DFT results

## titanium rhenium silicide TiReSi (P-62m), +2% uniaxial deformation along [0001]
DFT-PBE results
lowest zone-centre optic mode frequency (negative when imaginary): 142.1 cm⁻¹